{"formula": "Ti₃B₃N (001) surface", "sg": "Cmcm, No. 63", "case": "7.5 Å thick film", "xc": "r2SCAN+D3(BJ)-ATM", "workfunction [eV]": 3.9}
{"formula": "Ru2Co2NiSi10", "case": "(110) film, about 9 Å thick (on the ordered crystal's own axes), with V for the outermost Co", "xc": "HSE06", "remark": "doubtful: this k-mesh is coarse for a metal", "workfunction [eV]": 4.1}
{"formula": "Sn4SbAs2", "sg": "I-42m", "case": "(101) surface, 5.2 Å film", "xc": "r²SCAN", "workfunction [eV]": 4.6}
{"formula": "Cu₂Sn₃", "case": "film, in (0001) orientation,, ~8 Å thick, outermost Cu replaced by Au", "xc": "SG4", "workfunction [eV]": 4.2}
{"formula": "PtCu₃Zn (001) surface", "sg": "C2/m, No. 12", "case": "16.5 Å thick film", "xc": "vdW-DF-C09", "workfunction [eV]": 4.0}
{"formula": "V₈Ir (100) surface", "sg": "I4/mmm, No. 139", "case": "4.4 Å thick film", "xc": "r2SCAN+SOC", "workfunction [eV]": 3.7}
{"formula": "FeZn", "sg": "P4/mmm", "case": "(110) surface, 10.7 Å film", "xc": "HSE06", "remark": "doubtful", "workfunction [eV]": 4.3}
{"formula": "LaRu₂SiAs (100) surface", "sg": "I4mm, No. 107", "case": "12.6 Å thick film", "xc": "HSE06", "workfunction [eV]": 4.0}
{"formula": "MgIrZn₂ (100) surface", "sg": "I4/mmm, No. 139", "case": "5.7 Å thick film", "xc": "r2SCAN+SOC", "workfunction [eV]": 4.4}
{"formula": "GeC", "sg": "P-6m2", "case": "(11-20) surface, 8.0 Å film", "xc": "SG4", "workfunction [eV]": 4.7}
{"formula": "Ca2MgRh2", "sg": "P4/mbm", "case": "(100) surface, 10.4 Å film", "xc": "PBEsol", "workfunction [eV]": 3.0}
{"formula": "SrZn₂Ge₂ (100) surface", "sg": "P4/nmm, No. 129", "case": "6.5 Å thick film", "xc": "HSE06", "workfunction [eV]": 4.1}
{"formula": "B2 VTc (110) surface", "case": "8.5 Å thick film", "xc": "HSE12s", "workfunction [eV]": 4.8}
{"formula": "Ba₂CaBiO₆ (112̄0) surface", "sg": "R3̄, No. 148", "case": "9.2 Å thick film", "xc": "PBEsol", "workfunction [eV]": 6.0}
{"formula": "CoAuCuSn₃ (101̄0) surface", "sg": "P3̄m1, No. 164", "case": "7.0 Å thick film", "xc": "LDA", "workfunction [eV]": 4.4}
{"formula": "Ge₂Si₇C (112̄0) surface", "sg": "R3m, No. 160", "case": "5.6 Å thick film", "xc": "r²SCAN", "workfunction [eV]": 5.1}
{"formula": "InGa₂N₂As (100) surface", "sg": "Imm2, No. 44", "case": "6.9 Å thick film", "xc": "MS-B86bl", "workfunction [eV]": 4.2}
{"formula": "AuAgSn₂ (001) surface", "sg": "P2₁/m, No. 11", "case": "14.1 Å thick film", "xc": "r²SCAN", "workfunction [eV]": 4.2}
{"formula": "MgNi₂Ga (110) surface", "sg": "P4/mmm, No. 123", "case": "6.2 Å thick film", "xc": "PBEsol", "workfunction [eV]": 4.5}
{"formula": "Pd₄Au₅", "case": "film, in (001) orientation,, around 12 Å thick, {100} surface in the parent cubic setting, substitutional Ag on the outermost Au sites", "xc": "PBEsol", "workfunction [eV]": 5.0}
{"formula": "TaPtSe₂Te₂", "sg": "Pm, No. 6", "case": "freestanding sheet, 2-layer slab", "xc": "LDA", "remark": "doubtful", "workfunction [eV]": 4.7}
{"formula": "Co3Cu", "sg": "R-3m", "case": "(11-20) surface, 4.9 Å film", "xc": "AM05", "workfunction [eV]": 4.1}
{"formula": "NbPtS2Se2", "sg": "Pm", "case": "sheet, 1 layer", "xc": "r2SCAN+D3(BJ)", "remark": "doubtful", "workfunction [eV]": 5.1}
{"formula": "Cu₂Al", "case": "film, in (101̄0) orientation,, ≈11-Å-thick layer, film plane {211} in the underlying cubic frame", "xc": "TASK", "workfunction [eV]": 4.3}
{"formula": "LaRuSn", "case": "film, in (001) orientation,, ≈10-Å-thick layer with the outermost La substituted by Lu, indices in the ordered crystal's lattice basis", "xc": "PBEsol", "workfunction [eV]": 3.4}
{"formula": "Ni₃GaTe₂", "sg": "P6₃/mmc, No. 194", "case": "freestanding sheet, 2-layer slab", "xc": "HSE06+D3(BJ)", "workfunction [eV]": 4.5}
{"formula": "YSc₂Pd₃ (110) surface", "sg": "P4/mmm, No. 123", "case": "9.4 Å thick film", "xc": "BEEF-vdW", "workfunction [eV]": 3.5}
{"formula": "ScZrSi (100) surface", "sg": "P4/nmm, No. 129", "case": "4.0 Å thick film", "xc": "PBEsol", "workfunction [eV]": 3.2}
{"formula": "Ni₂SnSb (010) surface", "sg": "Pbcm, No. 57", "case": "10.2 Å thick film", "xc": "r2SCAN+rVV10", "workfunction [eV]": 4.6}
{"formula": "TaCo4Ga3", "sg": "I4/mmm", "case": "(100) surface, 4.1 Å film", "xc": "HSE06", "remark": "doubtful", "workfunction [eV]": 4.3}
{"formula": "BaMg2AuAg", "sg": "I4mm", "case": "(100) surface, 6.7 Å film", "xc": "HSEsol", "workfunction [eV]": 3.3}
{"formula": "AgCu (112̄0) surface", "sg": "R3̄m, No. 166", "case": "8.3 Å thick film", "xc": "PBEsol", "workfunction [eV]": 4.4}